With rev-vdW-DF2, we obtain for the band of the bend of OH bonded to Sn (the lower in wavenumber of 2 such; 2 modes per cell) at the reacting site before the step Sn-O-H* + HfCl4 → Sn-O-HfCl3* + HCl (earlier: SnCl4 binds at O-H and loses Cl as HCl, then H2O replaces the grafted group's Cl with OH, releasing HCl (three times)) on (101)-oriented alpha-cristobalite SiO2 with 4.9 Q3 Si-OH surface sites per nm² (simulation cell of 1.6 nm²) (remark: not checked against measurements) an integrated IR absorption intensity per cell, polarised along the surface normal of 28 km/mol.